r²SCAN+rVV10 predicts that the (010) surface of Hg2CdTe3 [Cc] (remark: perhaps lowered by a distortion) has a surface energy of 0.31 J/m2.
r2SCAN predicts that LuCoB4 [Pbam] has a bulk modulus of 226 GPa.
HSE06 predicts that HfO2 (hafnium oxide) [Pbcn, orthorhombic] has a net magnetic moment of 0.00 μB/atom.
r²SCAN+rVV10 predicts that the (310) surface of Ag2CdSiSe2S2 [C2] has a surface energy of 0.51 J/m2.
band alignment in G0W0 (on r²SCAN's bands) gives the (001) surface plane of Sr2WO5 [Pnma, orthorhombic] (remark: the crystal distorts in a learned potential) an ionisation energy by G0W0 of 5.45 eV and an electron affinity by G0W0 of 0.53 eV.
r²SCAN+rVV10 predicts that CaSn2As2 [R-3m] has a formation energy of -0.63 eV/atom.
HSE06 gives Lu2Sn2O7 [Fd-3m] a calculated least direct gap of 4.42 eV.
r²SCANh gives HgZn7Te8O32 [C2, monoclinic] a net magnetic moment of 0.00 μB/atom.
HSE06 with spin-orbit coupling where it matters, at 300 K gives Rh2O3(II)-type indium oxide a density-of-states mass of the electrons in HSE06 of 0.20 mₑ.
a fit to the RPA's screening (on r²SCAN's bands) gives Cd(C4H4N2)(SCN)2 [C2/m] an inverse range of the screening of 1.28 Å⁻¹.
PBEsol gives La11Rh4In9 [Cmmm, orthorhombic] a volume of 26.5 Å³/atom.
r2SCAN predicts that Cu2GeTeS2 [Imm2] has a formation energy of -0.30 eV/atom.
r2SCAN gives Pd5Cd3 [Cmmm, orthorhombic] a shear modulus of 40 GPa and a Young's modulus of 109 GPa.
r²SCAN+rVV10 gives Pd2Sb3Te [P-3m1, trigonal] a bulk modulus of 59 GPa.
r²SCANh gives ZnSiAsP [I2_12_12_1, orthorhombic] a formation energy of -0.35 eV/atom.
r2SCAN gives PbMgGa2N4 [I-42m] a volume of 13.1 Å³/atom.
r2SCAN predicts that Sc4TaN5 [P6_3/mmc, hexagonal] has a density of 6.47 g/cm³, an energy above competing phases of 9 meV/atom, a cohesive energy of 6.86 eV/atom and a states at Fermi level of 0.06 per eV per atom.
r2SCAN gives ScTiSn [I4/mmm, tetragonal] a net magnetic moment of 0.58 μB/atom.
HSE06 predicts that K4Bi2O5 [P-1, triclinic] has a calculated band gap of 3.68 eV.
r²SCAN+rVV10 gives CsSb2F7 [C2/c, monoclinic] a net magnetic moment of 0.00 μB/atom.
r2SCAN predicts that the (100) surface plane of Y6Co2In [Immm, orthorhombic] has a surface energy of 1.11 J/m2.
r²SCAN+rVV10 predicts that the (010) surface of LiGaS2 [Pna21] has a semilocal electron affinity of 3.06 eV and a semilocal ionisation energy of 6.72 eV.
HSE06 gives Ca2V3O8 [C2/m] a calculated band gap of 2.45 eV.
r2SCAN gives the (101) surface of La2Pd3Sn5 [Ibam] (remark: on (101), S next to La and Sn, H to La and Pd) an energy of H2S's fragments side by side in r2SCAN of -0.89 eV.